Formula & Symmetry & System & Theory & Electrical resistivity due to phonon scattering at 77 K in the Ziman approximation, using r2SCAN with any correction for spin-orbit interaction [uOhm cm] \\
\hline
SrPt$_3$As & P4mm, No. 99 & - & the Boltzmann equation for a metal (r2SCAN, scaled by Ziman's formula, with PBEsol's spin-orbit correction) & 9.96 \\
Sc$_3$SnN$_2$ & P6$_3$/mmc, No. 194 & - & the Boltzmann equation for a metal (r2SCAN, scaled by Ziman's formula, with PBEsol's spin-orbit correction) & 1.60 \\
Pd$_4$Au$_5$ & I4/mmm, No. 139 & - & the Boltzmann equation for a metal (r2SCAN, scaled by Ziman's formula, with PBEsol's spin-orbit correction) & 0.51 \\
Ti$_2$Ta$_3$Mo$_4$ & P-3m1, No. 164 & - & the Boltzmann equation for a metal (r2SCAN, scaled by Ziman's formula, with PBEsol's spin-orbit correction) & 4.54 \\
PdSnSe$_2$ & R-3m, No. 166 & spin-orbit: if heavy & the Boltzmann equation for a metal (r2SCAN, scaled by Ziman's formula, with PBEsol's spin-orbit correction) & 8.54 \\
BaZn$_2$Sn$_2$ & P4/nmm, No. 129 & - & the Boltzmann equation for a metal (r2SCAN, scaled by Ziman's formula, with PBEsol's spin-orbit correction) & 5.11 \\
Zr$_3$CBi & Cmcm, No. 63 & - & the Boltzmann equation for a metal (r2SCAN, scaled by Ziman's formula, with PBEsol's spin-orbit correction) & 7.89 \\
Mg$_5$Tl$_3$ & Cmmm, No. 65 & - & the Boltzmann equation for a metal (r2SCAN, scaled by Ziman's formula, with PBEsol's spin-orbit correction) & 3.45 \\
Ta$_3$W$_2$Mo$_4$ & P-3m1, No. 164 & - & the Boltzmann equation for a metal (r2SCAN, scaled by Ziman's formula, with PBEsol's spin-orbit correction) & 0.73 \\
HfZr$_3$N$_4$ & P-3m1, No. 164 & spin-orbit: if heavy & the Boltzmann equation for a metal (r2SCAN, scaled by Ziman's formula, with PBEsol's spin-orbit correction) & 2.41 \\
Mg$_7$Tl$_2$ & P-31m, No. 162 & - & the Boltzmann equation for a metal (r2SCAN, scaled by Ziman's formula, with PBEsol's spin-orbit correction) & 3.05 \\
Ta4AlC3 & P63/mmc & - & the Boltzmann equation for a metal (r2SCAN, scaled by Ziman's formula, with PBEsol's spin-orbit correction) & 7.36 \\
Zr$_2$Be$_2$Tl & Cmmm, No. 65 & - & the Boltzmann equation for a metal (r2SCAN, scaled by Ziman's formula, with PBEsol's spin-orbit correction) & 4.95 \\
Sc$_4$Bi$_3$Se & R-3m, No. 166 & spin-orbit: if heavy & the Boltzmann equation for a metal (r2SCAN, scaled by Ziman's formula, with PBEsol's spin-orbit correction) & 10.13 \\
HfZrN$_2$ & P4/mmm, No. 123 & - & the Boltzmann equation for a metal (r2SCAN, scaled by Ziman's formula, with PBEsol's spin-orbit correction) & 1.83 \\
Li$_2$AuGa & F-43m, No. 216 & - & the Boltzmann equation for a metal (r2SCAN, scaled by Ziman's formula, with PBEsol's spin-orbit correction) & 1.61 \\
ZrPdSb & Pnma, No. 62 & - & the Boltzmann equation for a metal (r2SCAN, scaled by Ziman's formula, with PBEsol's spin-orbit correction) & 17.25 \\
TaPt & P4/mmm, No. 123 & - & the Boltzmann equation for a metal (r2SCAN, scaled by Ziman's formula, with PBEsol's spin-orbit correction) & 1.84 \\
ScSn$_2$ & Cmcm, No. 63 & - & the Boltzmann equation for a metal (r2SCAN, scaled by Ziman's formula, with PBEsol's spin-orbit correction) & 3.69 \\
Ta$_2$MoS$_6$ & Cm, No. 8 & - & the Boltzmann equation for a metal (r2SCAN, scaled by Ziman's formula, with PBEsol's spin-orbit correction) & 36.74 \\
ThScSn & P6$_3$/mmc, No. 194 & - & the Boltzmann equation for a metal (r2SCAN, scaled by Ziman's formula, with PBEsol's spin-orbit correction) & 9.31 \\
Hf$_2$NbC$_3$ & Immm, No. 71 & spin-orbit: if heavy & the Boltzmann equation for a metal (r2SCAN, scaled by Ziman's formula, with PBEsol's spin-orbit correction) & 2.14 \\
Rh$_5$Pt$_2$ & I4/mmm, No. 139 & - & the Boltzmann equation for a metal (r2SCAN, scaled by Ziman's formula, with PBEsol's spin-orbit correction) & 1.55 \\
Y$_2$PPo & R-3m, No. 166 & - & the Boltzmann equation for a metal (r2SCAN, scaled by Ziman's formula, with PBEsol's spin-orbit correction) & 5.40 \\
Ba$_2$Pt & R-3m, No. 166 & - & the Boltzmann equation for a metal (r2SCAN, scaled by Ziman's formula, with PBEsol's spin-orbit correction) & 6.04 \\
Sc$_4$AsTe$_3$ & P-3m1, No. 164 & spin-orbit: if heavy & the Boltzmann equation for a metal (r2SCAN, scaled by Ziman's formula, with PBEsol's spin-orbit correction) & 6.44 \\
W3Al & Pm-3n & - & the Boltzmann equation for a metal (r2SCAN, scaled by Ziman's formula, with PBEsol's spin-orbit correction) & 3.56 \\
Zr$_5$ZnSb$_3$ & P6$_3$/mcm, No. 193 & - & the Boltzmann equation for a metal (r2SCAN, scaled by Ziman's formula, with PBEsol's spin-orbit correction) & 8.14 \\
Ba$_2$Pt$_3$ & Cmce, No. 64 & - & the Boltzmann equation for a metal (r2SCAN, scaled by Ziman's formula, with PBEsol's spin-orbit correction) & 8.99 \\
CaCu$_2$Au$_4$ & I4/mmm, No. 139 & - & the Boltzmann equation for a metal (r2SCAN, scaled by Ziman's formula, with PBEsol's spin-orbit correction) & 2.76 \\
MnP-type PtGe & - & - & the Boltzmann equation for a metal (r2SCAN, scaled by Ziman's formula, with PBEsol's spin-orbit correction) & 5.61 \\
Zr4PbC3 & R-3m & - & the Boltzmann equation for a metal (r2SCAN, scaled by Ziman's formula, with PBEsol's spin-orbit correction) & 3.37 \\